First-principles data

Calculations on crystalline Ta3Nb on amorphous HfO2 with 2 O/nm² between them with r2SCAN (remark: a learned potential made the glass; this method failed its lab check) yield an effective work function of 3.816 eV.